zinc blende SZn, missing Zn atom, net spin 1 μB at charge +1 and 0 μB at charge 0
functional: r²SCAN
remark: the spin is unsure; one charge would lose its carrier to a band; from an extrapolated curve; such values missed their lab check
reorganisation energy λ for q = +1, starting at the q = 0 equilibrium geometry: 0.13 eV
electron–phonon coupling strength (Huang–Rhys factor) in charge state +1, from the geometry of charge state 0: 5.5

diamond cubic Si (space group Fd-3m), substitutional B atom paired with a substitutional N atom, net spin 0 μB at charge 0 and 1 μB at charge -1
functional: HSE06
remark: such values missed their lab check
reorganisation energy λ for q = 0, starting at the q = -1 equilibrium geometry: 0.08 eV
electron–phonon coupling strength (Huang–Rhys factor) in charge state 0, from the geometry of charge state -1: 2.3
effective phonon energy ħΩ in charge state 0, along the 0/-1 configuration coordinate: 35 meV
reorganisation energy λ for q = -1, starting at the q = 0 equilibrium geometry: 0.07 eV
electron–phonon coupling strength (Huang–Rhys factor) in charge state -1, from the geometry of charge state 0: 2.1
effective phonon energy ħΩ in charge state -1, along the 0/-1 configuration coordinate: 32 meV